Computed values

compound & symmetry & method & remark & formation energy referenced to the Cmc21 phases of CrAlS3 and CrGaS3 [meV/atom] \\
\hline
ordered CrAl0.5Ga0.5S3 & Cm & optB88-vdW+U & doubtful: it includes the strain energy of another functional's geometry & -0.003 \\